compound & space group & theory & result \\
\hline
SrEu2F6 & Immm & DFT (r2SCAN) & V/N 16.3 Å3/atom \\
MnPdGe & No. 62 & DFT (r2SCAN) & formation enthalpy -0.38 eV/atom \\
TlSe-type InGaSe$_{2}$ & - & DFT-PBE & formation enthalpy -0.50 eV/atom \\
Sc3Ti5Nb8 & Pm-3m & DFT (r2SCAN) & density 6.26 g/cm3; decomposition energy (negative if stable) 207 meV atom⁻¹; E$_{coh}$ 5.23 eV/atom; electronic density of states at the Fermi level N(E$_{F}$) 1.48 per eV per atom \\